DFT results

At the r2SCAN level, the (110) Ca5 Sn2 surface (Cccm) shows a work function of 2.4 eV.
According to r2SCAN, a dilute O solute in WRe4C3 (P-6m2) has a heat of solution of O on C's site of -1.28 eV, a heat of solution of O on C's site at saturation of 1.83 eV and a change of volume by one atom of O on C's site of 0.3 Å³.
According to r²SCAN+rVV10, Ag4 O5 Te1 (C2/c) has a shear modulus of 13 GPa and a Young's modulus of 37 GPa.
According to HSE06+D3, B10 Bi5 O24 Tl1 (Pc) has a theoretical least direct gap of 3.52 eV, a density of 6.33 g/cm³ and an energy above competing phases of 36 meV/atom.
At the r2SCAN level, the (10-1) Al1 F5 Pd1 surface (C2/c) shows a surface energy of 0.7 J/m2.
At the r2SCAN level, Cu1 Na2 Pt1 Sn2 (P3m1) shows a formation energy of -0.2 eV/atom.
At the r2SCAN level, Bi3 Li4 Sb1 Se8 (R-3m) shows a net magnetic moment of 0.0 μB/atom.
According to r²SCAN+rVV10, hexagonal antiperovskite Ba3SbN has a density of 5.59 g/cm³, an energy above competing phases of -138 meV/atom and a cohesive energy of 3.99 eV/atom.